Calculated properties

We ran HSEsol on the (11-20) face of AlB2P3 (P3m1, No. 156) (thickness t = 5.1 Å) (remark: doubtful: the run may have ended in a false, metastable or unconverged electronic or spin state) and found that its computed bandgap is 0.0 eV.
We ran PBE0@PBE on Al8P4SbAs3 (R3m) and found that its computed bandgap is 2.1 eV.
When CsPbI3 (P4/mbm, No. 127) is calculated with AM05, the computed bandgap is 1.6 eV.
When zinc-blende SiC is calculated with HSE06 hybrid DFT, the computed bandgap is 2.3 eV. In experiments on it, the band gap is 2.36 eV (3C, 300 K).
When an atomically thin sheet of Bi2Sb2SeSTe4 (Cm, No. 8) (2-layer) is calculated with GLLB-SC, the computed bandgap is 0.8 eV.
We ran DFT (PBE) on the (010) face of Ta3CN2 (Amm2, No. 38) (thickness t = 4.6 Å) and found that its computed bandgap is 0.0 eV.
We ran DFT-LDA on Ba2ZrS4 (I4/mmm) and found that its computed bandgap is 0.5 eV.
We ran DFT-LDA on the (11-20) surface of SnCdTe2 (R-3m) (4.4 Å film) and found that its computed bandgap is 0.7 eV.
We ran HSE06@PBE on AlTaO4 (Cmmm, No. 65) and found that its computed bandgap is 3.8 eV.
We ran GW (G0W0@PBE) on GaAl3PAs3 (Pm) and found that its computed bandgap is 2.0 eV.
When the (001) surface of rock-salt AgCl (Fm-3m) (10.9 Å film) is calculated with TPSS, the computed bandgap is 1.2 eV. Measurements on bulk AgCl (Fm-3m) find a band gap of 3.2 eV (indirect).
When Pd4Ni2SnGe2 (Pm, No. 6) is calculated with DFT (PBEsol), the computed bandgap is 0.0 eV.
When Ba2ZrPbO6 (P4/mmm, No. 123) is calculated with HSE06@PBE, the computed bandgap is 1.6 eV.
We ran PBE0@PBE on WMoSeS3 (P3m1, No. 156) and found that its computed bandgap is 1.9 eV.
We ran HSE06 hybrid DFT on CrGeTe2 (Pnnm, No. 58) and found that its computed bandgap is 0.0 eV.
We ran PBEsol0 on ScIn2GaAl2N6 (Cm, No. 8) and found that its computed bandgap is 3.4 eV.
When Pt3TeSSe4 (Cm) is calculated with r2SCAN meta-GGA, the computed bandgap is 0.0 eV.
We ran HSE06@PBE on an atomically thin sheet of In3Ga3Se4S2 and found that its computed bandgap is 2.6 eV.
When BiSb3Se6 (Cm, No. 8) is calculated with GLLB-SC, the computed bandgap is 0.5 eV.
When BaSeS (Cc) is calculated with HSE06@PBE, the computed bandgap is 2.0 eV.
When the (11-20) surface of In2PAs (P3m1) (10.7 Å film) is calculated with HSE03, the computed bandgap is 1.4 eV.
When the (100) surface of TiW (Cmmm) (7.8 Å film) is calculated with DFT (PBE), the computed bandgap is 0.0 eV.
When an atomically thin sheet of ordered W0.25Mo0.75O3 (Amm2, No. 38) (2-layer) is calculated with HSE06 hybrid DFT, the computed bandgap is 0.8 eV.
When the (010) face of ordered PbS0.6Se0.4 (Immm, No. 71) (thickness t = 6.1 Å) is calculated with TPSS, the computed bandgap is 1.6 eV.
We ran r2SCAN meta-GGA on zinc-blende Si0.5Ge0.5 and found that its computed bandgap is 0.8 eV. Experimentally, Si0.5Ge0.5 (alloy, amorphous) has an optical gap of 1.43 eV (film, hydrogenated a-Si,Ge:H, about 50 at.% Ge, magnetron sputtered, Tauc plot).
We ran HSE06@PBE on the (11-20) face of ordered Ga0.5Al0.5As (P3m1, No. 156) (thickness t = 4.0 Å) and found that its computed bandgap is 2.6 eV.
When AlBNP (P-6m2, No. 187) is calculated with HSE06 hybrid DFT, the computed bandgap is 0.5 eV.
When CdHg2SeTe2 (P3m1) is calculated with r2SCAN+rVV10, the computed bandgap is 0.0 eV.
We ran r2SCAN meta-GGA on a film, in (10-10) orientation, of TaW2 (≈8-Å-thick layer, film plane {211} in the underlying cubic frame, outermost W exchanged for Re) and found that its computed bandgap is 0.0 eV.
When the (11-20) surface of CdHgS2 (P3m1) (6.3 Å film) is calculated with DFT (PBE), the computed bandgap is 1.6 eV.
When ordered WS0.5Se1.5 (P2_1/m, No. 11) is calculated with HSE06@PBE, the computed bandgap is 1.3 eV.
When the (100) face of InAl2PAs2 (I-4m2, No. 119) (thickness t = 6.1 Å) is calculated with revTPSS (remark: doubtful: the gap is so narrow that the bands may be crossed or inverted), the computed bandgap is 0.1 eV.